DFT results

K2RuH6 (P-3m1)
functional: HSE12s
calculated bandgap energy: 1.44 eV

RbKS5 (Cm), on the lattice of RbKSe5
functional: r2SCANh
calculated bandgap energy: 2.10 eV

CdZn5Te6 (P3m1)
functional: HSE06
calculated bandgap energy: 1.88 eV

As2S3 (P-1), +1.5% uniaxial strain along [010], other dimensions held
functional: HSE06+D3
calculated bandgap energy: 2.83 eV
experiment: unstrained As2S3 (phase not stated): band gap 2.6 eV